Calculated properties

4H-polytype SiC, (000-1) surface with bilayer steps, remaining dangling bonds terminated by H, reaction CH3* + H* → CH2* + H2(g) (elimination from an adsorbed fragment; the group's H leaves with the other site's H, and its C atom bonds to that site) at an atom of a step's edge and a top atom bonded to it (Si-CH3 and C-H), 2.62 nm² slab cell by r2SCAN+rVV10 → new C-C bond length in the product 1.58 Å